Calculated properties

Sr(BF4)3 [P63/m]
functional: DFT-r2SCAN
magnetisation: 0.053 T
spin polarisation at Fermi level: -100 %

WRh₃Al₂ [P4/mmm]
functional: DFT-r2SCAN
shear modulus: 143 GPa
Young's modulus: 359 GPa
Poisson ratio: 0.26
density: 11.1 g/cm³
hydrostatic bulk modulus: 249 GPa
universal anisotropy index: 0.18